BEEF-vdW run on (101̄0)-oriented D019 Ti₃Sn surface in #194, 15.2 Å film finished: theoretical band gap = 0.00 eV
PET-OMAD-S (machine-learned potential) run on (101̄0)-oriented SrPd₂In surface in #194, 7.9 Å film finished: specific surface energy = 1.11 J m-2
vdW-DF3-opt2 run on Sn₃Ge₃STe₅ in #1, S_Sn⁰ defect (next to 2 S and 4 Te), 24-atom cell finished: theoretical largest gap near E_F = 0.288 eV, theoretical energy gap between occupied and unoccupied states = 0.000 eV
PET-MAD-S 1.6 (machine-learned potential) run on Y₂Pd₆B in #166 (remark: doubtful) finished: G_Hill = 27.34 GPa, aggregate Young's modulus Y (VRH) = 76.45 GPa, elastic modulus C11 = 159.2 GPa, elastic modulus C12 = 104.5 GPa, elastic modulus C13 = 111.3 GPa, elastic modulus C33 = 152.4 GPa
MGGAC run on SrMgAg, film, in (100) orientation,, about 8 Å thick (on the ordered crystal's own axes), with Pt for the outermost Ag finished: workfunction = 3.43 eV
PBEsol run on (112̄0)-oriented Pt₃Cu₄ surface in #160, 4.0 Å film finished: specific surface energy = 2.21 J m-2
PBEsol run on Y₂Pt₃Cu in #194, La_Y defect, 1 in 12 finished: ΔE_sub = 0.38 eV
HSE06 run on Co₂Al₅ in #194, Re_Co defect (12-fold site), 1 in 8 finished: electronic density of states near the Fermi level (within about 0.4 eV) = 0.269 states/eV per atom